Simulation summary

1. w-AlN, substitutional Au on the Al site (AuAl), net spin 3 μB at charge +1 and 2 μB at charge 0: DD-r2SCAN (remark: such values missed their lab check) vertical emission energy if radiative (electron capture at charge +1) 4.44 eV, vertical photoionization energy (electron release from charge 0) 5.55 eV, vertical emission energy if radiative (hole capture at charge 0) 1.10 eV, vertical photoionization energy (hole release from charge +1) 2.21 eV
2. 4H-SiC (space group P6₃mc), vacancy–Sc complex (VSi–ScSi), on the hexagonal site of Si and the quasi-cubic site of Si, net spin 2 μB at charge -1 and 3 μB at charge -2, in a metastable form at charge -1: DD-r2SCAN (remark: the same atoms are lower as another defect; may be a broken-symmetry spin state; the spin is unsure; the pair isn't bound at some charges; such values missed their lab check) vertical emission energy if radiative (electron capture at charge -1) 1.39 eV, vertical photoionization energy (electron release from charge -2) 1.87 eV, vertical emission energy if radiative (hole capture at charge -2) 1.63 eV, vertical photoionization energy (hole release from charge -1) 2.11 eV
3. HfO2 (space group Pca21), interstitial O, net spin 1 μB at charge +1 and 0 μB at charge 0: DD-r2SCAN (remark: one charge is never the lowest (negative U); such values missed their lab check) vertical emission energy if radiative (electron capture at charge +1) 4.33 eV, vertical photoionization energy (electron release from charge 0) 6.87 eV, vertical photoionization energy (hole release from charge +1) 2.55 eV
4. HfZrO₄ (space group Pc), substitutional S on the O site (SO), on the O site with 2 Hf + 2 Zr neighbours at a mean 2.19 Å, net spin 0 μB at charge +6 and 1 μB at charge +5: DD-r2SCAN (remark: it has rearranged away from the named sites; one charge is never the lowest (negative U); an unsure charge correction; a lower structure may be missing; the host also self-traps holes; such values missed their lab check) vertical emission energy if radiative (hole capture at charge +5) 0.76 eV, vertical photoionization energy (hole release from charge +6) 4.98 eV
5. cubic Y₂O₃, O self-interstitial (Oᵢ), net spin 1 μB at charge -1 and 0 μB at charge -2: HSE06 (remark: one charge is never the lowest (negative U); the host also self-traps holes; such energies were too low in their lab check) vertical emission energy if radiative (hole capture at charge -2) 0.41 eV, vertical photoionization energy (hole release from charge -1) 3.35 eV
6. β-Ga₂O₃ (space group C2/m), substitutional Re on the Ga site (ReGa), on the Ga site with 6 O neighbours at a mean 2.00 Å, net spin 1 μB at charge +3 and 2 μB at charge +2: HISS (remark: the host also self-traps holes; such values missed their lab check) vertical emission energy if radiative (hole capture at charge +2) 0.33 eV, vertical photoionization energy (hole release from charge +3) 2.56 eV
7. diamond cubic Si (space group Fd-3m), Se–Au complex (SeSi–AuSi), net spin 2 μB at charge +1 and 1 μB at charge 0: r²SCAN (remark: the spin is unsure; such energies were too low in their lab check) vertical emission energy if radiative (electron capture at charge +1) 0.33 eV, vertical photoionization energy (electron release from charge 0) 0.59 eV, vertical emission energy if radiative (hole capture at charge 0) 0.18 eV, vertical photoionization energy (hole release from charge +1) 0.44 eV